Calculated properties

Within PW6B95-D3(BJ)//ωB97X-D3(BJ), the product complex of the gas-phase protolysis Mo(N(CH3)2)4 + HCOOH → Mo(N(CH3)2)3(HCOO) + HN(CH3)2 (singlet) (remark: not checked against measurements) is found to have an enthalpy relative to the separated reactants at 298 K of -110.5 kJ/mol. the Σ3 (11-1)/(-1-15)[1-10] asymmetric tilt grain boundary in fcc Cu (pulled along its normal at 0 K with the lateral lattice held, 39-site bicrystal 2.5 Å across at its narrowest with boundaries 14 Å apart, 450 eV cutoff, strain counted from the clean bicrystal's length) was studied in r2SCAN (remark: not fully relaxed), where its r_void (largest void, to the closest nucleus) at 15% applied strain equals 2.8 angstrom and its largest lateral slip between neighbouring atoms at 15% strain equals 0.8 angstrom. The band of the Mo-O stretch of O bonded to Mo and Ru (one mode per cell) at the reacting site after the step MoO2Cl* → MoO2* + Cl* (earlier: MoO2Cl2 dissociates at its bond to Cl) on bare Ru(0001) (1.0 nm² cell) was studied in r2SCAN+rVV10 (remark: not checked against measurements; the product may have lower forms), where its integrated IR absorption intensity per cell, polarised along the surface normal equals 0.2 km/mol. The P–vacancy complex (PSi–VSi) in hafnon (hafnium orthosilicate) (charge -3, C1 symmetry) was studied in HSE06 at r2SCAN's lattice (remark: the structure may be metastable in r2SCAN), where its average P–O bond length over 4 bonds to the defect P equals 1.532 angstrom. Ag substituting for Si (AgSi) in low quartz (silicon dioxide) (charge +1, spin 1, about C1 symmetry, nucleus: O with 2 Si at 1.60 to 1.62 Å, 5.35 Å from the atom with the most spin) was studied in PBEsol on HSE06 geometries (remark: a lower, rearranged state exists; may be spin-contaminated), where its ¹⁷O hyperfine coupling (A_xx + A_yy + A_zz)/3 equals 0.01 MHz, its anisotropic part b of the ¹⁷O hyperfine interaction (A∥ = a_iso + 2b) equals -4.67 MHz, its ¹⁷O C_Q equals -4.93 MHz and its Voronoi atomic spin population ρ equals 0.061 electrons. the 4H polytype of SiC (P6₃mc) with titanium substituted for 2.78% of its silicon atoms (1.3×10²¹ dopants per cm³) (periodic array of neutral dopants, site beside 4 C (quasi-cubic), at the undoped r2SCAN lattice, site symmetry 3m, no spin-orbit coupling) was studied in TASK on r2SCAN geometries (remark: the same calculation in HSE06 missed its lab check; another form is close in energy, and other methods may prefer it; other states lie between the host-like edges), where its theoretical change in E_g with doping (host-like valence edge to host-like conduction edge) equals 0.009 eV. Within r2SCAN, an O atom (bonded to 2 Ga and 1 Zn; 3.64 Å from the defect) at an O vacancy (charge +2; the missing O was bonded to 3 Ga; nearest metals Ga at 1.6 Å, Ga at 2.2 Å, Ga at 2.6 Å, Ga at 3.3 Å and Ga at 3.4 Å) in amorphous oxide of Ga and Zn in the atomic ratio 5:1 (remark: such values missed their lab check; a learned potential made the glass; includes a lasting rearrangement of the glass) is found to have a C_Q(¹⁷O) of 5.02 MHz and a quadrupolar asymmetry parameter η_Q of 0.46. Within PBEsol, an SnS-type monolayer of PbSnSSe (Sn and S above, Pb and Se below) (in a form with the polar displacement turned along the zigzag axis, on the polar form's lattice) (remark: not checked against measurements) is found to have an energy difference ΔE relative to the polar phase of 18.78 meV per 4-atom cell. Within optB86b-vdW on r2SCAN geometries, Ge diffusion via vacancies in dinickel silicide (Pnma) (on Ni's site, paired with a vacancy of Ni, axes b < a < c) (remark: not checked against measurements) is found to have a solute–vacancy binding energy (positive = attractive) of 0.30 eV. 2H-WS2:I (P63/mmc, 6.25% S-site substitution, [I] = 2.3×10²¹ cm⁻³) (bulk layered crystal, periodic array of neutral dopants, at the undoped r2SCAN+rVV10 lattice, no spin-orbit coupling) was studied in r2SCAN on r2SCAN+rVV10 geometries (remark: not checked against measurements), where its Fermi-surface band velocity as a fraction of the undoped band's, corrected for folding by the dopant superlattice equals 1.07, its Bloch spectral weight of the unfolded band at the Fermi level E_F equals 78 %, its proportion of the band's wavefunction weight on I sites at E = E_F equals 6.5 % and its host band weight on the substitution site before doping (at the Fermi surface) equals 2.6 %. The N–N complex (NO–NO) in cubic yttria (Ia-3) (charge +2, C2 symmetry) was studied in r2SCAN, where its nitrogen–nitrogen bond distance in the defect centre equals 1.276 angstrom and its total spin magnetic moment equals 2 μB. the gas-phase dissociative electron attachment e⁻ + Mg(NHMe)(NEtMe) → Mg(NHMe)⁻ + NEtMe was studied in CCSD(T)//ωB97X-D3(BJ) (remark: not checked against measurements), where its minimum energy thermochemically required for the reaction at 0 K equals 1.94 eV. An O atom (bonded to 2 In and 1 Ga; 3.49 Å from the defect) at an O vacancy (charge 0; the missing O was bonded to 1 In, 1 Ga and 2 Zn; nearest metals Ga at 1.6 Å, In at 1.6 Å, Zn at 2.7 Å, Zn at 2.9 Å and Ga at 3.1 Å) in amorphous In-Ga-Zn oxide (In:Ga:Zn = 1:1:2) was studied in r2SCAN (remark: such values missed their lab check; a learned potential made the glass; the sign means little, as η is near 1), where its C_Q(¹⁷O) equals 4.12 MHz and its quadrupolar asymmetry parameter η_Q equals 0.98. B interstitial at the (114)[1-10] symmetric tilt GB in C11b MoSi2 (one solute atom per 0.81 nm²) was studied in r2SCAN (remark: not checked against measurements; the host has moments that may be an artifact; the fracture surfaces are metastable), where its free-surface segregation energy from an interstitial site in bulk MoSi2 (negative if bound), solute left where the cleavage finds it equals -1.81 eV. An ordered monolayer of the alcohol C8H18O (R-OH → RO* + ½ H2, R = octyl) on adsorbate-free TiN(100) was studied in BEEF-vdW on rev-vdW-DF2 geometries (remark: not checked against measurements; a small difference, which magnifies errors), where its differential reaction energy per molecule from 3.20 to 3.74 molecules/nm² (negative = favorable) equals -1.8 eV and its differential reaction energy per molecule from 3.74 to 4.48 molecules/nm² (negative = favorable) equals -1.3 eV. Within r2SCAN+rVV10, the reaction HF(g) → HF(surface, split or whole) on initially bare α-Al2O3(1-102), after adsorbing 1.6 HF per nm² (1.22 nm² cell) (remark: not checked against measurements) is found to have a mean ΔE_rxn from zero up to this coverage of -2.30 eV and an interval-averaged reaction energy (coverage from 0.8/nm² to the current coverage) of -2.34 eV. One impact of a neutral 50 eV Ar atom on Si(100)-(2×1), with one H on each dimer atom (incident along the normal, on a line that passes 0.35 Å from H 1.4 Å above the top and 0.28 Å from Si at the top, slab at 0 K, at the moment of the greatest force on the projectile) was studied in r2SCAN+rVV10 on r2SCAN geometries (remark: not checked against measurements; one trajectory, not a mean), where its potential energy with respect to the substrate at rest and the projectile at infinite separation equals 18.18 eV. Within HSE06, a Si dangling bond back-bonded to three O atoms near the interface of SiO2 on the polar (0001) and (000-1) faces of 4H-SiC (4.6 Å into the amorphous SiO2 from interface 1, the Si face, (0001), of 4H-SiC against SiO2, total charge 0, reaction: Si• + H2S → Si-SH + H) (remark: one path at one site in one model; an end point may not be fully relaxed; the path dips below its start; not checked against measurements) is found to have an activation energy of the forward reaction of 0.36 eV and a total-energy change from initial to final state of 0.28 eV. a freestanding ZrO2 membrane with (100) faces and 6 cation layers, derived from the antipolar orthorhombic Pbca polymorph (indexed on a 10.1 × 5.3 × 5.1 Å cell, with 1 H2O taken up on each face per 27 Å² cell) was studied in HSE06 on r2SCAN+rVV10 geometries (remark: not checked against measurements; the bare film is only metastable; sensitive to the arrangement of H), where its ionisation energy minus that of the adsorbate-free film (taken from the bulk valence band edge, mean of both sides) equals -0.71 eV. Within PBEsol on r2SCAN geometries, Re diffusion via vacancies in scandium trialuminide (Pm-3m) (on Al's site, paired with a vacancy of Al, rich limits set by the pure elements or spontaneous vacancies, ignoring other compounds) (remark: the same calculation in r2SCAN missed its lab check; diffusion in real samples may be far faster) is found to have an Al-rich activation energy for diffusion via equilibrium vacancies of 3.90 eV and a Sc-rich activation energy for diffusion via equilibrium vacancies of 3.27 eV. Within r2SCAN, an O atom (bonded to 4 In; 3.65 Å from the defect) (the lower in shift of 2 such) at interstitial H (charge -1; as a hydroxyl; nearest metals In at 2.5 Å, In at 2.6 Å, In at 2.6 Å, In at 2.7 Å and In at 3.0 Å) in amorphous In2O3 (remark: not checked against measurements; a learned potential made the glass; it may ionize in a larger cell; metals trap two of the electrons, and in HSE06 such forms are almost never as stable as charge +1; includes a lasting rearrangement of the glass; without the cell's charged background, about 0.2 eV higher per unit of positive charge; with the core hole its sign may differ) is found to have an initial-state chemical shift of the O 1s binding energy from its mean in the defect-free film of 0.16 eV and an initial-state O 1s core-level shift (CLS) from the same atom's binding energy in the pristine structure of 0.11 eV. Within r2SCAN on r2SCAN+rVV10 geometries, the reaction Si-C + HBr → Si-Br + H-C of one molecule with one Si-C bond in hydrogenated amorphous silicon carbide (a-SiC:H, 42 at.% H, Si40C44H60 cell) (at one 1.9 Å bond picked for a low transition state, with the attacked Si bonded to 4 C, and the leaving C to 4 Si at angles of 84°, 104° and 136° to the bond) (remark: the same calculation in r2SCAN+rVV10 missed its lab check on reaction energies; the glass is a bond-switching model) is found to have a ΔE_rxn (vs. free molecule + empty glass, negative = favourable) of 0.62 eV. Within r2SCAN, Be_Ga at an a-type edge threading dislocation in gallium(III) nitride (P6_3mc) (Burgers vector 1/3⟨11-20⟩, line along [0001], glide plane (1-100), core structure: 8 ring, one defect per 10.4 Å of line) is found to have a nearest-neighbour distance of Be in the bulk, charge state -1 of 1.83 angstrom and a net charge on the beryllium atom from Löwdin population analysis, for the bulk defect with total charge -1 of 1.56 e. the reaction H2* → 2 H* on Si-terminated PtSi(011) (axes b < a < c) precovered with 15.8 Si per nm² (1.58 nm² cell) was studied in rev-vdW-DF2 (remark: not checked against measurements; the surface itself rearranges; the layer rearranges into a lower form than its reference; an adsorbed state may be short-lived; the search may have missed a lower arrangement of the layer), where its energy of reaction with all species adsorbed separately equals -1.21 eV. the reaction RhCp(CO)2(g) + 25/2 O3(g) → Rh(s) + 5 CO2(g) + 2 CO(g) + 25/2 O2(g) + 5/2 H2O(g) was studied in rev-vdW-DF2 (remark: this method missed its lab check, putting depositions too far uphill), where its reaction energy from total electronic energies equals -41.46 eV, its ΔG_rxn (200 °C, each gas at 1 bar) equals -47.09 eV, its ΔG_rxn (300 °C, each gas at 1 bar) equals -48.30 eV and its ΔG_rxn (400 °C, each gas at 1 bar) equals -49.47 eV. a single Co adatom on bare rutile TiO2(110) was studied in r2SCAN+rVV10 (remark: this method missed its lab check on metal adatoms; the adatom is metastable, as it's lower once it enters or rearranges the surface; may depend on the cell and k-mesh; depends on the slab's thickness), where its atomic adsorption energy with respect to the isolated atom (negative means binding) equals -2.850 eV. thermal ALD of Ir on Ir(111) from Ir(CH2CHCH2)(CO)3, then HCOOH (doses: 10 Pa for 2 s then 100 Pa for 10 s, with 5 s purges) was studied in a mean-field microkinetic model on rev-vdW-DF2 (worse than guessing on published processes) (remark: this model missed its lab check; the model has no sink for the precursor's carbon, so any that stays limits growth; no growth of Ir, with solid C favoured; that may be false, as this functional puts deposition too far uphill; a gap in growth may be false, as a full layer can jam in the model), where its net areal density of Ir atoms added per cycle at 200 °C equals 0.10 atoms/nm². Within r2SCAN+rVV10 with HSE06 band edges, Y substituting for Ge (YGe) in ordered GeSe0.25S0.75 (P-1) (an ordered alloy, on the 2i site with 3 S neighbours at a mean 2.44 Å, with the pure elements as reservoirs) (remark: not converged with the cell's size; not checked against measurements) is found to have a defect formation energy E^f for a mid-gap Fermi level of -3.97 eV and a ground-state defect charge for E_F − E_V = E_g/2 of 1 e. Within r2SCAN with half a core hole, an O atom (neighbours Ga at 1.89 Å (which has 4 O), Zn at 2.00 Å (4 O), Zn at 2.04 Å (3 O), Zn at 2.11 Å (5 O); 2.8 Å from the defect) at an O vacancy (charge +2; the missing O was bonded to 1 Ga and 3 Zn; nearest metals Zn at 2.1 Å, Zn at 2.3 Å, Zn at 2.5 Å, Ga at 3.1 Å and Zn at 3.3 Å) in amorphous Ga-Zn oxide (Ga:Zn = 1:2) (1 eV broadening, energy scale calibrated to ZnO's measured peak) (remark: such values missed their lab check; a learned potential made the glass; includes a lasting rearrangement of the glass) is found to have an O K-edge absorption onset at a cross section of 0.25 Mb of 531.91 eV, an O K-edge XAS intensity-weighted average energy (IWAE, 528–548 eV) of 538.85 eV, an E_peak (O K-edge XAS, peak 1 of 3) of 536.1 eV, an O K-edge NEXAFS peak energy (2nd peak out of 3) of 538.1 eV and a photon energy at the 3rd of 3 O K-edge absorption maxima of 542.0 eV. Fe on Y's site in rhombohedral YOF (R-3m) was studied in DD-RSH-CAM, where its shortest Fe–O bond length, q = +3 equals 1.94 angstrom, its Fe displacement from the ideal lattice site, charge state +3 equals 0.02 angstrom, its shortest Fe–O bond length, q = +2 equals 1.87 angstrom, its Fe displacement from the ideal lattice site, charge state +2 equals 0.23 angstrom, its shortest Fe–O bond length, q = +1 equals 1.92 angstrom and its Fe displacement from the ideal lattice site, charge state +1 equals 0.05 angstrom. S-site Pt in free-standing 1T-HfS2 single layer was studied in rev-vdW-DF2 (remark: the same atoms are lower as another defect; an unsure charge correction; such values missed their lab check), where its transition level (+2/0) above E_v equals -0.44 eV, its transition level (+2/0) below E_c equals 1.66 eV and its (+2/0) charge transition level relative to the vacuum level equals -6.96 eV. Within r2SCAN, an In atom (bonded to 5 O at 2.08 to 2.25 Å) in amorphous indium gallium zinc oxide with an atomic ratio of In:Ga:Zn = 3:2:1 (defect-free, quenched sample 7) (remark: such values missed their lab check, which had only other elements; a learned potential made the glass) is found to have a ¹¹⁵In NQCC (C_Q) of 212 MHz and a quadrupolar asymmetry parameter η_Q of 0.84.